Computed values

Task: estimate the DFT (r2SCAN) result for Y$_{12}$Pd$_{6}$Sn (space group Im$\bar{3}$, no. 204).
Answer: volume 26 Å³ per atom

Task: estimate the r²SCAN+U+rVV10 result for BaAg$_{2}$MnBr$_{8}$ (space group P$\bar{1}$, no. 2).
Answer: volume 30 Å³ per atom

Task: estimate the DFT (r2SCAN) result for Ti$_{4}$GaC$_{2}$Se (space group P$\bar{6}$m2, no. 187).
Answer: volume 14 Å³ per atom

Task: estimate the r²SCAN+rVV10 result for the dysprosium erbium indium telluride Dy₂ErIn₃Te₆ (space group C2/m, #12).
Answer: volume 33 Å³ per atom

Task: estimate the DFT (r2SCAN) result for KPuSnF$_{6}$ (space group P3, no. 143).
Answer: volume 15 Å³ per atom

Task: estimate the r²SCAN+rVV10 result for In$_{2}$GeSe (space group I$\bar{4}$2d, no. 122).
Answer: volume 29 Å³ per atom

Q: What does DFT (r2SCAN) give for CuSeF (space group Pmn2$_{1}$, no. 31)?
A: The volume is 15 Å³ per atom.

Q: What does DFT (r2SCAN) give for La$_{8}$Zn (space group I4/mmm, no. 139)?
A: The volume is 34 Å³ per atom.

Q: What does r²SCAN+rVV10 give for KNaHgSe$_{2}$ (space group P2/c, no. 13)?
A: The volume is 31 Å³ per atom.

Task: estimate the r²SCAN+rVV10 result for Fr3Hg2Cl2F5 (space group I4/mmm).
Answer: volume 24 Å³ per atom

Q: What does DFT (r2SCAN) give for Ca$_{3}$Cu$_{7}$Zn$_{2}$ (space group R$\bar{3}$m, no. 166)?
A: The volume is 16 Å³ per atom.

Task: estimate the DFT (r2SCAN) result for VAgAu$_{4}$ (space group Pmmm, no. 47).
Answer: volume 17 Å³ per atom